BaP2HfO6 (space group R-3) by MACE-MPA-0+D3(BJ) (machine-learned potential) (remark: doubtful: it relaxed to a cell whose proportions differ from the given one's by over 8%) → bulk elastic modulus 76 GPa
Ba3Y4O9 (space group R3), +1.2% biaxial strain in the (0001) plane by PBEsol → average volume per atom 17.0 Å^3/atom
NbMo2Pt2Ge6 (space group Cm) by PET-OMat-S (machine-learned potential) (remark: without LO-TO splitting) → highest Γ-point phonon frequency 237 cm⁻¹
Mo4RhPt2Ni (space group Amm2) by MACE-MPA-0 (machine-learned potential) → min. optical phonon freq. at Γ (imag. as negative) 67.07 cm⁻¹
LaFBr2 (space group R3m) by rev-vdW-DF2 → electron effective mass m* 1.32 mₑ
rhombohedral BN, under 1.5 GPa by HSE06 → electron effective mass m* 0.47 mₑ
RhCo3 (space group P-6m2), +1% strain along the [0001] axis, no transverse cell relaxation by LDA → density of states within about 0.2 eV of the Fermi energy 1.288 states/eV per atom, ⟨v_F⟩ 2.633 10⁵ m/s, spin polarization near the Fermi level -8.01 %, largest local spin magnetic moment μ_spin 1.662 Bohr magnetons
PtNi (space group Pmmn), +1% uniaxial strain along [001] by PBEsol+DMFT → highest long-lived on-site d-electron moment in the paramagnetic (PM) phase 0.347 Bohr magnetons, highest instantaneous on-site magnetic moment of the d electrons 1.061 Bohr magnetons, mass enhancement m*/m 1.725
Pb5GeO8 (space group P-1) by rev-vdW-DF2 → ΔH_f -1.31 eV atom⁻¹
In3B2Sb5 (space group I-4m2) by HSE06 → density of states within about 0.2 eV of the Fermi energy 0.036 states/eV per atom
La6GdSe8 (space group Fm-3m) by HSE06 → average volume per atom 29.6 Å^3/atom
Ti3Te4 (space group R-3), (0001)-plane biaxial strain: -1% by r²SCAN+D3(BJ)-ATM → calculated E_g 0.00 eV
Li2SnF6 (space group R3), on the lattice of Li2PbF6 by HSE06 → calculated E_g 7.83 eV
cadmoselite (CdSe), [11-20]–[0001] shear strain: +4.5% by GAM → E_strain 2.482 meV atom⁻¹, shear stress 0.550 GPa
SrGaB2O6 (space group R-3) by MACE-MPA-0 (machine-learned potential) → isotropic shear modulus μ (Hill approximation) 35.12 GPa, VRH Young's modulus 94.67 GPa, elastic tensor component C11 186.4 GPa, elastic tensor component C12 83.94 GPa, elastic tensor component C13 72.12 GPa, elastic tensor component C33 126.1 GPa
AgCu5 (space group P-3m1) by EAM (force field) (remark: without LO-TO splitting) → highest Γ-point phonon frequency 261 cm⁻¹
Zn2HfSiO6 (space group R3) by OFR2 → electron effective mass m* 0.36 mₑ
In2AlN2As (space group P3m1), (0001)-plane biaxial strain: +2%, cell clamped out of plane by PET-OMat-S (machine-learned potential) → E_strain 7.939 meV atom⁻¹, half-trace of the in-plane stress tensor (compression negative) 3.454 GPa
PbMn2F6 (space group P-31m) by PBEsol → electron effective mass m* 0.63 mₑ
YRh2Al2 (space group I4/mmm) by PBEsol → min. optical phonon freq. at Γ (imag. as negative) 114.4 cm⁻¹
CoPt2Al5 (space group I4/mmm) by EAM (force field) (remark: without LO-TO splitting) → highest Γ-point phonon frequency 309 cm⁻¹
Zr2Sn2S5Se3 (space group P3m1) by TPSSh → calculated direct gap E_g,dir 1.891 eV
TiMoTaC3 (space group P3m1) by HSE06 (remark: doubtful: it includes the strain energy of another functional's geometry) → ΔH_f -0.56 eV atom⁻¹
Sc4SbTe3 (space group Cmmm) by r²SCAN (remark: doubtful: it includes the strain energy of another functional's geometry) → energy difference ΔE with respect to the I4/mmm ordered configuration -1.248 meV atom⁻¹
CeCoGeH (space group P4/nmm), (110)-plane biaxial strain: -2.4%, cell clamped out of plane by r²SCAN (remark: doubtful: the average over energy may be far from the value at the Fermi level itself, and can even change the other way) → density of states within about 0.2 eV of the Fermi energy 0.851 states/eV per atom
Ba3SrGe2O6 (space group P-3m1), (10-10)-plane biaxial strain: +2% by PBEsol → calculated direct gap E_g,dir 2.186 eV
Ti2Si5C7 (space group R3m), -0.75% biaxial strain in the (0001) plane by HSE06 → calculated E_g 1.66 eV
Ti3Ni4 (space group I4/mmm) by r²SCAN → density of states within about 0.2 eV of the Fermi energy 0.992 states/eV per atom
Ga2S2Se (space group R-3m) by LDA → average volume per atom 18.9 Å^3/atom
Nb4AlGeC2 (space group P-6m2) by HSE06 → density of states within about 0.2 eV of the Fermi energy 0.254 states/eV per atom, isotropic shear modulus μ (Hill approximation) 119.4 GPa, VRH Young's modulus 299.0 GPa, elastic tensor component C11 327.7 GPa, elastic tensor component C12 111.8 GPa, elastic tensor component C13 155.1 GPa
HfVF6 (space group Fm-3m) by TPSS → calculated E_g 1.88 eV
WMoO6, freestanding sheet, -0.8% equibiaxial in-plane strain by HSE12s → calculated E_g 2.76 eV